Calculations on Zr6ScGa2O3 (space group C2/m) with MACE-MPA-0 (machine-learned potential) (remark: without LO-TO splitting) yield an ω_max(Γ) of 390 cm⁻¹.
Calculations on NaAg4Cl5 (space group I4/mmm) (-0.75% strain applied along the [001] axis) with GGA-PBEsol (remark: without LO-TO splitting) yield an ω_max(Γ) of 201 cm⁻¹.